Calculated properties

| Formula | Symmetry | Method | Cell efficiency under the lamp [%] |
|---|---|---|---|
| cubic aluminum nitride (AlN) | F-43m, No. 216 | a photovoltaic cell's simulation (drift-diffusion, with HSE06's gap and AMSET on r²SCAN's bands) | 0 |
| Ba3Y2O6 | I4/mmm | a photovoltaic cell's simulation (drift-diffusion, with HSE06's gap and AMSET on r²SCAN's bands) | 0 |